First-principles data

We ran DFT-PBEsol on a neutral magnesium vacancy (V(Mg)) (site 1 of 2) in orthorhombic Mg3ZnO4 [Pmmm] (32 atoms per supercell) and found that its mean outward relaxation of the nearest neighbours around the defect is 0.113 angstrom and its maximum host-atom displacement is 0.128 angstrom. When a bromine atom occupying a selenium lattice site (Br(Se)) (next to 1 Hg and 3 Mg) in rhombohedral MgHgSe2 [R3m] (site fraction 1/14) is calculated with DFT (LDA) (remark: doubtful: it includes the strain energy of another functional's geometry), the substitution energy E_sub is -0.1 eV. When the (001) MoPt2-type VNi2 surface (slab thickness = 15.0 Å) is calculated with DFT-r2SCAN, the electron work function is 4.9 eV. When the (110) surface of ScInN2 [P4/mmm] (11.5 Å film) is calculated with DFT (LDA), the IP is 4.0 eV. When a lead atom occupying an indium lattice site (Pb(In)) (site 2 of 5) in triclinic In5AlAs6 [P1] (site fraction 1/20) is calculated with r2SCAN+rVV10 (remark: doubtful: it includes the strain energy of another functional's geometry), the substitution energy E_sub is 1.4 eV. When the (10-11) surface of GeBi2Se2Te2 [R-3m] (10.7 Å film) is calculated with DFT-r2SCAN, the IP is 4.6 eV. When a neutral tellurium vacancy (V(Te)) (next to 3 Ge and 3 Te) in rhombohedral GST124 (GeSb2Te4) [R-3m] (relative to the pure elements, supercell of 28 atoms) is calculated with LAK (remark: doubtful: it includes the strain energy of another functional's geometry), the defect formation energy is 0.2 eV. When an ultrathin sheet of hexagonal indium monosulfide (InS) [P63/mmc] (thickness 1 layer) is calculated with PET-OMAD-S+D3(BJ) (machine-learned potential), the ΔH_f is -0.5 eV/atom. We ran PW91 on the (110) orthorhombic FeCoPd2 surface [Pmmm] (slab thickness = 4.4 Å) (remark: doubtful: it includes the strain energy of another functional's geometry) and found that its surface energy γ is 1.7 J/m². We ran DFT-PBE on monoclinic Ta4Nb4C5P3 [Cm] and found that its average volume per atom is 13 Å³ per atom. We ran DFT-PBE on a sheet of V3ReS8 and found that its ΔH_f is -0.8 eV/atom. We ran MEAM (force field) on the (001) tetragonal Fe2Co3 surface [I4/mmm] (slab thickness = 21.3 Å) and found that its surface energy γ is 2.7 J/m². We ran DFT (LDA) on monoclinic Si2GeN4 [P21/m] and found that its a is 7.691 angstrom, its b lattice parameter is 2.946 angstrom, its length of lattice vector c is 7.721 angstrom, its ρ_calc is 4.036 g/cm³, its nearest-neighbor distance averaged over all atoms is 1.737 angstrom and its lattice angle β of the conventional cell is 119.6 deg. We ran PET-OMAD-S (machine-learned potential) on neutral antisite tungsten on the tantalum sublattice (W(Ta)) (next to 4 Mo, 6 Ta and 4 W) in orthorhombic Ta3WMo2 [Amm2] (relative to the pure elements, supercell of 24 atoms) and found that its defect formation energy is 0.1 eV. We ran DFT-r2SCAN on WSiGe [Pmmn] and found that its DOS within ~0.4 eV of E_F is 0.180 states/eV per atom. We ran MACE-MPA-0 (machine-learned potential) on Pt2NiCu9 [P4/mmm] and found that its ΔH_f is -0.1 eV/atom.